DFT results

Formula	Space group	Case	Method	Remark	Result
orthorhombic AuRbSe	Cmcm	sheared by +3% between the [001] and [010] axes	PBE	without LO-TO splitting	top zone-centre optical mode 222 cm^-1
tetragonal ZnCu<sub>2</sub>GeTe<sub>4</sub>	I-42m	-	PET-OMat-S (machine-learned potential)	-	volume per atom 28.0 Å³/atom